Computed values

When a free-standing (101) slab of polar orthorhombic (Pca21) ZrO₂ with 8 cation layers (polar axis along c, under +1.5% biaxial strain, clean surfaces) is calculated with r2SCAN on r2SCAN+rVV10 geometries (remark: not checked against measurements; it may have no barrier to the lower form; only metastable), the vacuum level offset ΔE_vac (positive polar face minus negative polar face) is -1.28 eV.